amorphous In-Ga-O with In:Ga = 1:2, H atom (neighbours Ga at 1.53 Å (which has 4 O); nearest O at 2.72 and 2.86 Å) at an O vacancy holding two H (charge 0; as two H on metals; the missing O was bonded to 2 In and 1 Ga; nearest metals Ga at 1.9 Å, Ga at 2.7 Å, In at 2.9 Å, Ga at 3.2 Å and In at 3.3 Å)
functional: r²SCAN
remark: such values missed their lab check, which had only other elements; a learned potential made the glass
²H quadrupolar coupling constant (C_Q): 0.080 MHz
EFG tensor asymmetry: 0.02

W on the Sc site at the Σ5 (310)[001] symmetric tilt grain boundary of L1_2 Al3Sc, number of solute atoms per unit GB area = 1.89 nm⁻²
functional: PBEsol + Landauer transport
remark: the same calculation in r2SCAN missed its lab check on pure metals' clean boundaries; may not be converged
Δγ_GB (specific resistance change from the clean GB): 0.18 fΩ m²
Sharvin-corrected specific resistance: 1.94 fΩ m²
mean electron reflection probability: 53.0 %
Landauer conductance per unit area: 0.2732 ×10¹⁵ S/m²